Ga3Al3P4As2 [Pmm2]; PBEsol; me* 0.33 m₀
Sr2CaGa3Si3H3 [R3]; PBEsol (remark: doubtful: the gap is so narrow that the bands may be inverted); me* 0.28 m₀